1. K3Mg2CdCl9 [P-3m1, No. 164]: HSE06 calculated min. direct gap 5.04 eV, calculated band gap in the presence of spin-orbit coupling 4.85 eV
2. Zr12TiZn3 [P4/mmm, No. 123]: r2SCAN unscreened Drude plasma energy 2.65 eV, minimum Drude plasma frequency over polarization directions 2.47 eV, lowest plasmon energy 16.45 eV, Q_LSP (−ε′/ε″) at 633 nm 0.32, solar absorptance of an opaque sample 36 %, luminous transmittance of a 10 nm thick film 22 %
3. CaGeS2 [P21/m, No. 11]: r²SCAN+rVV10 zz component of the Ca electric-field-gradient tensor in its principal axis system 0.85 ×10²¹ V/m², (V_xx − V_yy)/V_zz at the Ca site 0.93, size of the Ca NMR quadrupolar coupling C_Q 0.836 MHz, position of the highest-frequency peak in the calcium NQR spectrum 0.163 MHz, zz component of the Ge electric-field-gradient tensor in its principal axis system 7.39 ×10²¹ V/m², (V_xx − V_yy)/V_zz at the Ge site 0.35
4. Sr2Pt4AgSb3 [P-4m2, No. 115]: r2SCAN calculated band gap 0.00 eV